First-principles data

Within LDA, a bilayer of α-In2Se3-type Ga2S3 (fourfold side down) on α-In2Se3-type Ga2S3 (fourfold side up) in AcBbA BaAcB stacking (sites lettered from the bottom, anions in capitals) (remark: not checked against measurements) is found to have a theoretical E_gap of 1.57 eV. HfO2 with the monoclinic P21/c structure, Sc acceptors on 6.25% of the cation sublattice, O-site vacancies (1.56%) providing charge compensation (clamped to the polar phase's (001) plane at +3% biaxial strain, in its own lowest orientation, one quasi-random Hf30Sc2O63 cell) was studied in HSE06 on r²SCAN+rVV10 geometries (remark: not checked against measurements), where its theoretical E_gap (counting any defect levels) equals 5.23 eV. Within PBEsol, HfO2:Ba (Pca2₁, 3.12% cation-site substitution, 1.56% of O sites vacant for charge balance) (stress-free, one quasi-random Hf31BaO63 cell) (remark: not checked against measurements) is found to have a theoretical E_gap (counting any defect levels) of 3.93 eV. Within HSE06 on r²SCAN+rVV10 geometries, tetragonal (P42/nmc) HfO2 with Zr on 50% of the cation sites, with the dopants filling adjacent cation planes in turn, normal to the polar phase's b axis (stress-free, Hf16Zr16O64 cell) is found to have a theoretical E_gap (counting any defect levels) of 5.94 eV. Within r²SCAN+rVV10, the 180° domain boundary on (10-10) in wurtzite GaN (the zigzag inversion boundary IDB*, at -3% biaxial strain across the polar axis) (remark: not checked against measurements; small changes of the gap are unreliable) is found to have a theoretical E_gap (of a single domain, on the supercell's k-mesh) of 2.44 eV, a theoretical E_gap (with the walls, on the supercell's k-mesh) of 2.53 eV, a valence-band offset relative to a single domain of -0.02 eV and a conduction band minimum relative to that of a single domain of 0.07 eV. Within HSE06 on r²SCAN+rVV10 geometries, germanium-doped Hf0.5Zr0.5O2, monoclinic P21/c polymorph, 6.25% cation-site doping (clamped to the polar phase's (001) plane at +1% biaxial strain, in its own lowest orientation, one quasi-random Hf15Zr15Ge2O64 cell) (remark: not checked against measurements) is found to have a theoretical E_gap (counting any defect levels) of 5.34 eV. Within DD-PBE0 on r²SCAN+rVV10 geometries, rutile TiO2 with 2 Ti replaced by Y and 1 oxygen vacancy in a supercell of 8 formula units (lowest arrangement found, (101) film clamped to the lattice of MoO2, space group P1) (remark: not checked against measurements) is found to have a theoretical E_gap of 4.29 eV. Within HSE06 on r²SCAN+rVV10 geometries, P42/nmc tetragonal ZrO2, Sb on 12.5% of cation sites, compensating O vacancies on 3.12% of O sites (stress-free, one quasi-random Zr28Sb4O62 cell) (remark: not checked against measurements; the tetragonal cell is distorted, and is tetragonal only on average) is found to have a theoretical E_gap (counting any defect levels) of 3.79 eV. zb-GaN:In with In on 16.7% of cation sites (stress-free, one quasi-random Ga40In8N48 cell) was studied in HSE06 on r²SCAN+rVV10 geometries (remark: this method missed its lab check), where its theoretical E_gap (counting any defect levels) equals 2.44 eV. the 180° domain wall on (110) in polar orthorhombic (Pca21) Zr0.75Hf0.25O2 (with the tetragonal pattern reversed and the polar layers in register, cations ordered with one Hf in each 12-atom cell) was studied in r²SCAN+rVV10 (remark: not checked against measurements), where its theoretical E_gap (of a single domain, on the supercell's k-mesh) equals 4.48 eV, its theoretical E_gap (with the walls, on the supercell's k-mesh) equals 4.49 eV, its valence-band offset relative to a single domain equals -0.02 eV and its conduction band minimum relative to that of a single domain equals -0.02 eV. Within HSE06 on r²SCAN+rVV10 geometries, Y-substituted wurtzite GaN (8.33% cation-site substitution) (stress-free, one quasi-random Ga44Y4N48 cell, lowest unconstrained path found for polarization reversal in 48 formula units) is found to have a theoretical E_gap (at the transition state) of 2.99 eV. a (110) superlattice of rutile TiO2 and SiO2 (2 and 2 cation planes in turn, stress-free, space group Pmma) was studied in HSE06 on r²SCAN+rVV10 geometries (remark: not checked against measurements), where its theoretical E_gap equals 2.90 eV. Within DD-PBE0 on r²SCAN+rVV10 geometries, a rutile TiO2/HfO2 (110) superlattice (1 and 3 cation planes in turn, stress-free, space group Pm) (remark: not checked against measurements) is found to have a theoretical E_gap of 4.41 eV. Within DD-PBE0 on r²SCAN+rVV10 geometries, PbTiO3 (perovskite) ((001) film at -1% biaxial strain, space group P4mm) (remark: not checked against measurements; functionals give different space groups) is found to have a theoretical E_gap of 2.77 eV. a parallel bilayer of MoS2 in AbA BcB stacking (at -1% biaxial strain, sites lettered from the bottom, anions in capitals) was studied in rev-vdW-DF2 with spin-orbit coupling (remark: not checked against measurements), where its theoretical E_gap equals 1.30 eV. Within r²SCAN+rVV10, planar-constrained hexagonal h-Al0.67Sc0.33N with 12.5% of the cations replaced by Y (stress-free, one quasi-random Al26Sc16Y6N48 cell) (remark: the same calculation in HSE06 missed its lab check) is found to have a theoretical E_gap (counting any defect levels) of 1.49 eV. planar-constrained hexagonal h-ZnO with 41.7% of the cations replaced by Be (stress-free, one quasi-random Zn28Be20O48 cell) was studied in HSE06 on r²SCAN+rVV10 geometries (remark: this method missed its lab check), where its theoretical E_gap (counting any defect levels) equals 3.94 eV. Ca-Hf co-doped h-BN-like GaN (4.17% Ca, 4.17% Hf of cation sites), constrained to be planar (stress-free, one quasi-random Ga44Ca2Hf2N48 cell) was studied in HSE06 on r²SCAN+rVV10 geometries (remark: this method missed its lab check), where its theoretical E_gap (counting any defect levels) equals 2.61 eV. Within G0W0@PBEsol on r²SCAN+rVV10 geometries, rock-salt SrO [Fm-3m] (remark: not checked against measurements) is found to have a theoretical E_gap of 5.32 eV. As measured, SrO (Fm-3m) has a band gap of 6.0 eV. P-doped m-Hf0.5Zr0.5O2 (space group P21/c), 12.5% P and 3.12% charge-compensating vacancies on the cation sites (stress-free, one quasi-random Zr14Hf13P4O64 cell) was studied in r2SCAN (remark: not checked against measurements), where its theoretical E_gap (counting any defect levels) equals 3.93 eV. Within HSE06 on r²SCAN+rVV10 geometries, wurtzite AlN alloyed with Ca and Ta at 4.17% and 2.08% of the cation sites, respectively (stress-free, one quasi-random Al45Ca2TaN48 cell, lowest unconstrained path found for polarization reversal in 48 formula units) is found to have a theoretical E_gap (at the transition state) of 4.08 eV. Within HSE06 on r²SCAN+rVV10 geometries, Hf0.5Zr0.5O2:Al (Pca2₁, 6.25% cation-site substitution, 1.56% of O sites vacant for charge balance) ((111) film at 0% biaxial strain, one quasi-random Hf15Zr15Al2O63 cell) (remark: not checked against measurements) is found to have a theoretical E_gap (counting any defect levels) of 5.18 eV. the 180° domain boundary on (11-20) in wurtzite SiC (the armchair inversion boundary, at +2% biaxial strain across the polar axis) was studied in HSE06 on r²SCAN+rVV10 geometries (remark: not checked against measurements; small changes of the gap are unreliable), where its theoretical E_gap (of a single domain, on the supercell's k-mesh) equals 3.30 eV, its theoretical E_gap (with the walls, on the supercell's k-mesh) equals 3.28 eV, its valence-band offset relative to a single domain equals 0.11 eV and its conduction band minimum relative to that of a single domain equals 0.09 eV. monoclinic (P21/c) ZrO2 with Sc on 3.12% of the cation sites and Nb on 3.12% of the cation sites (stress-free, one quasi-random Zr30ScNbO64 cell) was studied in PBEsol (remark: not checked against measurements), where its theoretical E_gap (counting any defect levels) equals 3.06 eV. wurtzite Al0.67Sc0.33N with Ga on 16.7% of the cation sites ((0001) film at +2% biaxial strain, one quasi-random Al24Sc16Ga8N48 cell) was studied in r2SCAN (remark: the same calculation in HSE06 missed its lab check), where its theoretical E_gap (counting any defect levels) equals 3.28 eV. an (100)-oriented 180° domain boundary in polar orthorhombic ZrO2, space group Pca2_1 (with the tetragonal pattern reversed and the polar layers in register, at +1% biaxial strain across the polar axis) was studied in r²SCAN+rVV10 (remark: not checked against measurements), where its theoretical E_gap (of a single domain, on the supercell's k-mesh) equals 4.40 eV, its theoretical E_gap (with the walls, on the supercell's k-mesh) equals 4.11 eV, its valence-band offset relative to a single domain equals 0.19 eV and its conduction band minimum relative to that of a single domain equals -0.11 eV. Within r²SCAN+rVV10, perovskite SrHfO3 with 1 Y and 1 Ta both substituting for Hf per 8 formula units (lowest arrangement found, stress-free, space group P-1) (remark: not checked against measurements) is found to have a theoretical E_gap of 3.82 eV. Within HSE06 on r²SCAN+rVV10 geometries, cubic zinc-blende AlN with 4.17% of the cations substituted by Zn and 4.17% by Si (stress-free, one quasi-random Al44Zn2Si2N48 cell) (remark: this method missed its lab check) is found to have a theoretical E_gap (counting any defect levels) of 3.31 eV. anatase TiO2 with 2 La for Ti and 2 F for O in 8 formula units (lowest arrangement found, stress-free, space group P-1) was studied in DD-PBE0 on r²SCAN+rVV10 geometries (remark: not checked against measurements; the anatase cell is partly reconstructed), where its theoretical E_gap equals 4.18 eV. Within HSE06, ZrO2 in the tetragonal P42/nmc phase with 3.12% magnesium and 3.12% tungsten substitution on the cation sublattice (stress-free, one quasi-random Zr30MgWO64 cell) (remark: not checked against measurements; the tetragonal cell is distorted, and is tetragonal only on average) is found to have a theoretical E_gap (counting any defect levels) of 4.72 eV. Within LDA, anatase TiO2 with 2 Y for Ti and 2 F for O in 8 formula units (lowest arrangement found, stress-free, space group P-1) (remark: not checked against measurements; the anatase cell is partly reconstructed) is found to have a theoretical E_gap of 2.55 eV. layered hexagonal (held flat) AlN with Zn on 16.7% of the cation sites and Zr on 16.7% of the cation sites (stress-free, one quasi-random Al32Zn8Zr8N48 cell) was studied in PBEsol (remark: the same calculation in HSE06 missed its lab check), where its theoretical E_gap (counting any defect levels) equals 0.54 eV.